TiNb4Mo3 (Pmmm, No. 47) by phonons alone in r2SCAN, at 300 K -> r2SCAN electron mean free path at 300 K, including any spin-orbit correction 5.1 nm, ρph(300 K) 18.92 μΩ cm
Zr5InPb3 (P63/mcm) by the Boltzmann equation for a metal (on r2SCAN's electron-phonon coupling, with PBEsol's spin-orbit correction) -> r2SCAN electron mean free path at 300 K, including any spin-orbit correction 3.5 nm, intrinsic (phonon-limited) resistivity ρe-ph at T = 300 K (r²SCAN plus SOC correction, if any) 80.05 μΩ cm, electrical resistivity of a square nanowire 8 nm wide at 300 K (r2SCAN, with any SOC correction) 51.5 μΩ cm, electron Drude lifetime τD at T = 300 K from r2SCAN, with spin–orbit correction if any 10.4 fs, electrical resistivity anisotropy ratio (max/min) 3.22, phonon-limited resistivity along the most conductive direction at 300 K 43.26 μΩ cm